We ran PBE on Cd_i^{0} in Cd3 S4 Zn1 [No. 215] (cell size N_atoms = 32) and found that its theoretical max. energy gap near EF is 0.917 eV and its theoretical E_gap (HOMO-LUMO) is 0.917 eV.